Computed values

Task: estimate the r2SCAN+rVV10 result for Sr5Si2Bi [I4/mcm].
Answer: T<sub>vis</sub> (daylight, 200 nm thick film) 0.00 %, quasi-static Q<sub>LSPR</sub> (−ε<sub>1</sub>/ε<sub>2</sub>) at 555 nm 0.00, reflectance at 555 nm 44 % and ΔR between polarizations at 555 nm 2 points